ωB97X-D3(BJ) run on the gas-phase oxidative addition Ir(acac)(cod) + SiH2Cl2 → Ir(SiH2Cl)(acac)(cod)Cl, acac: acetylacetonate, cod: 1,5-cyclooctadiene finished: Si-Cl distance (broken bond, in the product) = 2.77 Å, Si-Cl Mayer bond order (broken bond, in the product) = 0.21, Ir-Si distance (new bond in the product) = 2.37 Å, Ir-Si Mayer bond order (new bond in the product) = 0.84, Ir-Cl distance (new bond in the product) = 2.36 Å, Ir-Cl Mayer bond order (new bond in the product) = 0.77
ωB97X-D3(BJ) run on transition state for the gas-phase protolysis reaction SiCl3I + HI → SiCl2I2 + HCl, reaction path with spin multiplicity 1 finished: Si-Cl distance (breaking bond) = 2.32 Å, Si-Cl Mayer bond order (breaking bond) = 0.70, H-I distance (breaking bond) = 2.03 Å, H-I Mayer bond order (breaking bond) = 0.34, Si-I distance (forming bond) = 2.74 Å, Si-I Mayer bond order (forming bond) = 0.71